Computed values

DFT (r2SCAN) run on amorphous InGaZnO4 with a low mass density of 4.75 g cm⁻³, O atom (bonded to 2 Ga and 1 Zn; 3.90 Å from the defect) at interstitial H (charge -1; as H on metal; nearest metals Zn at 1.6 Å, In at 2.1 Å, Zn at 2.1 Å, Ga at 3.0 Å and In at 3.2 Å) (remark: such values missed their lab check; a learned potential made the glass; usually not the lowest form at this charge) finished: ¹⁷O quadrupole coupling C_Q (eQV_zz/h) = 4.88 MHz, electric field gradient asymmetry parameter = 0.31